First-principles data

Calculations on Al3Ga2In3PN7 (space group Cm, monoclinic) with vdW-DF yield a calculated band gap Eg of 0.00 eV.